DFT results

Zr$_2$At$_3$Br$_3$ in P-62m was studied in r2SCAN+rVV10, where its electrons per atom (filled shells, Zr 4d) equals 2.8, its band centre from the valence band top (filled shells, Zr 4d) equals -3.69 eV, its electrons per atom (filled shells, At 6p) equals 5.2, its band centre from the valence band top (filled shells, At 6p) equals -3.44 eV, its electrons per atom (filled shells, Br 4p) equals 5.3 and its band centre from the valence band top (filled shells, Br 4p) equals -4.88 eV.
Within r2SCAN, sodium palladium hydride (Na$_2$PdH$_2$) in I4/mmm is found to have an electrons per atom (filled shells, Pd 4d) of 9.6, a band centre from the Fermi level (filled shells, Pd 4d) of -2.54 eV, an electrons per atom (filled shells, H 1s) of 1.4 and a band centre from the Fermi level (filled shells, H 1s) of -4.66 eV.